TaCo2 in Fd-3m, no. 227 | DFT (PBEsol) | magnetization M: 0.18 Bohr magnetons per atom